LDA run on trigonal PbBeS2 (P3m1) finished: electron effective mass = 0.57 m0
PBE+D3(BJ) run on trigonal ordered In0.125Ga0.875Te (P3m1) (remark: doubtful: the gap is so narrow that the bands may be inverted) finished: electron effective mass = 0.32 m0
PBE run on orthorhombic RbCaBr2I (Pmma), -2.4% [001] uniaxial strain finished: electron effective mass = 0.36 m0
r²SCAN+rVV10 run on tetragonal ordered Mg0.6Zn0.4S (I4/mmm), pressure: 20 GPa finished: electron effective mass = 0.34 m0